{"formula": "AlTlPAs", "sg": "R3m, rhombohedral", "xc": "HSE06", "theoretical direct gap Eg,dir [eV]": 0.713, "direction-averaged hole mass mh (harmonic mean) [m₀]": 0.126}